Computed values

With MACE-MPA-0 (machine-learned potential), we obtain for a (010)-oriented baddeleyite-type TaNO surface (slab thickness = 5.0 Å) a surface energy of 2.64 J m-2.